{"formula": "Hf₂Zr₃N₄(010) slab", "sg": "#12", "xc": "DFT-r2SCAN", "workfunction [eV]": 2.6}
{"formula": "Sr₃CuGe₂(101) slab", "sg": "#62", "xc": "r2SCAN+rVV10", "workfunction [eV]": 2.4}
{"formula": "Hf2CoAs", "sg": "P21/m", "case": "(10-1) surface", "xc": "DFT-r2SCAN", "workfunction [eV]": 3.3}
{"formula": "LaZrPt(010) slab", "sg": "#62", "xc": "DFT-r2SCAN", "workfunction [eV]": 3.1}
{"formula": "rocksalt ruthenium monohydride(211) slab", "xc": "DFT-r2SCAN", "workfunction [eV]": 5.4}
{"formula": "Zr₄CN₃(011̄5) slab", "sg": "#166", "xc": "DFT-PBEsol", "workfunction [eV]": 3.1}
{"formula": "D019 Co₃Pt(202̄1) slab", "xc": "DFT-r2SCAN", "workfunction [eV]": 4.8}
{"formula": "Ta₅W(112̄) slab", "sg": "#12", "xc": "DFT-r2SCAN", "workfunction [eV]": 4.8}
{"formula": "Hf₂AuAl₃(011̄5) slab", "sg": "#166", "xc": "DFT-r2SCAN", "workfunction [eV]": 4.1}
{"formula": "CaIrCu(011) slab", "sg": "#74", "xc": "DFT-r2SCAN", "workfunction [eV]": 2.9}
{"formula": "MgPtIn(101) slab", "sg": "#62", "xc": "r2SCAN+rVV10", "workfunction [eV]": 3.9}
{"formula": "SrPtIn(101) slab", "sg": "#62", "xc": "DFT-r2SCAN", "workfunction [eV]": 2.6}
{"formula": "TiTc₂Sb(210) slab", "sg": "#225", "xc": "DFT-r2SCAN", "workfunction [eV]": 4.2}
{"formula": "Th₅Si₄(100) slab", "sg": "#92", "xc": "DFT-r2SCAN", "workfunction [eV]": 3.4}
{"formula": "Ta4ZnB", "sg": "P4/mcc", "case": "(110) surface", "xc": "DFT-PBEsol", "workfunction [eV]": 4.1}
{"formula": "SrZn(001) slab", "sg": "#62", "xc": "DFT-r2SCAN", "workfunction [eV]": 2.7}
{"formula": "Gd₈Al₇SiO₂₄(203̄) slab", "sg": "#2", "xc": "DFT-r2SCAN", "workfunction [eV]": 2.5}
{"formula": "OsSi", "sg": "Pm-3m", "case": "(210) surface", "xc": "DFT-r2SCAN", "workfunction [eV]": 4.8}
{"formula": "Ni₃Pt₄Zn(114) slab", "sg": "#139", "xc": "DFT-r2SCAN", "workfunction [eV]": 5.0}
{"formula": "CaAu₂Si(120) slab", "sg": "#14", "xc": "DFT-r2SCAN", "workfunction [eV]": 3.8}
{"formula": "PrEuPd₄(100) slab", "sg": "#216", "xc": "DFT-r2SCAN", "workfunction [eV]": 3.1}
{"formula": "Tm₂Ir₂Cu(011) slab", "sg": "#71", "xc": "DFT-r2SCAN", "workfunction [eV]": 4.1}
{"formula": "Sc₉Al₃N₂(101̄0) slab", "sg": "#164", "xc": "DFT-r2SCAN", "workfunction [eV]": 3.5}
{"formula": "Y3Zn2Al", "sg": "P-3m1", "case": "(01-11) surface", "xc": "r2SCAN+rVV10", "workfunction [eV]": 3.4}